Calculated properties

At the rev-vdW-DF2 level, Ta(CH3O)3N on N-terminated ε-TaN(10-11) shows a shortest bond from adsorbate Ta to surface N of 2.13 Å, a shortest bond from adsorbate Ta to surface Ta of 2.73 Å, a shortest bond from adsorbate O to surface Ta of 2.07 Å, a shortest bond from adsorbate N to surface Ta of 2.05 Å, a longest Ta-O bond length within the adsorbate of 2.26 Å and a longest C-O bond length within the adsorbate of 1.44 Å.